{"formula": "gas-phase dissociative electron attachment e⁻ + GeMe3(NiPr2) → GeMe3⁻ + NiPr2", "xc": "PBE0-D3(BJ)//ωB97X-D3(BJ)", "remark": "not checked against measurements", "thermochemical threshold energy at 0 K [eV]": 1.86}
{"formula": "gas-phase dissociative electron attachment e⁻ + SeH(NEt2) → Se(NEt2)⁻ + H", "xc": "ωB97M-V//ωB97X-D3(BJ)", "remark": "not checked against measurements", "thermochemical threshold energy at 0 K [eV]": 1.22}
{"formula": "gas-phase dissociative electron attachment e⁻ + TeMe(NHtBu) → Te(NHtBu) + CH3⁻", "xc": "B2GP-PLYP-D3(BJ)//ωB97X-D3(BJ)", "remark": "not checked against measurements", "thermochemical threshold energy at 0 K [eV]": 2.11}
{"formula": "gas-phase dissociative electron attachment e⁻ + CrO2(NMe2)2 → CrO(NMe2)2 + O⁻", "xc": "B2GP-PLYP-D3(BJ)//ωB97X-D3(BJ)", "remark": "not checked against measurements; the double hybrid and the other functionals disagree; spin-contaminated", "thermochemical threshold energy at 0 K [eV]": 5.40}
{"formula": "gas-phase dissociative electron attachment e⁻ + SbH2(NEt2) → SbH(NEt2)⁻ + H", "xc": "r2SCAN-D4//ωB97X-D3(BJ)", "remark": "not checked against measurements", "thermochemical threshold energy at 0 K [eV]": 1.49}
{"formula": "the gas-phase dissociative ionization e⁻ + GaCl(NMe2)2 → GaCl(NMe2) + NMe2⁺ (rearranged) + 2 e⁻", "xc": "B2GP-PLYP-D3(BJ)//ωB97X-D3(BJ)", "remark": "not checked against measurements", "thermochemical threshold energy at 0 K [eV]": 8.89}
{"formula": "gas-phase dissociative ionization e⁻ + HfCl3(hmds) → HfCl2(hmds) + Cl⁺ + 2 e⁻", "case": "hmds: bis(trimethylsilyl)amido", "xc": "B2GP-PLYP-D3(BJ)//ωB97X-D3(BJ)", "remark": "not checked against measurements", "thermochemical threshold energy at 0 K [eV]": 18.20}
{"formula": "the gas-phase ion-pair formation e⁻ + SiBr(NMe2) → SiBr⁻ + NMe2⁺ (rearranged) + e⁻", "xc": "CCSD(T)//ωB97X-D3(BJ)", "remark": "not checked against measurements", "thermochemical threshold energy at 0 K [eV]": 8.42}